First-principles data

Formula; Method; Energy from the start [eV]
SiO2: α-quartz with 1 F, 2 Ge and 2 O added, and 2 Si removed, in charge state −1, structure f454bd; r2SCAN meta-GGA; -3.21
In2O3: In2O3 with 3 O and 1 H added, in charge state −1, structure c33838; PBEsol; -0.10
defect configuration 428306 of polar orthorhombic HfO2, formed by introducing 2 silicon and 2 hydrogen atoms and removing 2 hafnium; r2SCAN meta-GGA; -2.96
configuration 276022 of 4 Cl plus 2 extra Si on Si(001); r2SCAN meta-GGA; -0.73
GaN: the GaN(10−10) surface with 1 Mg and 1 O added, structure 3e9b0d; r2SCAN meta-GGA; -1.27
SiC: 4H-SiC with 3 N added and 1 C removed, structure 156669; r2SCAN meta-GGA; -1.97
WS2: monolayer WS2 with 4 O added and 1 S removed, structure 475eff; PBEsol; -4.06
MoS2: monolayer MoS2 with 1 C added and 2 S removed, structure de7930; PBEsol; 1.63
Al2O3: α-Al2O3 with 1 Al and 1 H added, in charge state +2, structure a1f9c6; PBEsol; 1.36
BN: monolayer hexagonal BN with 2 B and 2 O added, and 1 N removed, structure c89ad5; PBEsol; -3.08
ZrO2: monoclinic ZrO2 with 1 H added, in charge state +1, structure 49d27b; r2SCAN meta-GGA; -0.52
Ru(0001) + 2 C + 2 O (structure 444731); PBEsol; -0.55
GaAs: GaAs with 3 As removed, in charge state −1, structure 239fbc; PBEsol; -0.17
AlN: AlN with 1 C and 2 O added, and 2 N removed, in charge state −2, structure 4df0c4; PBEsol; -1.80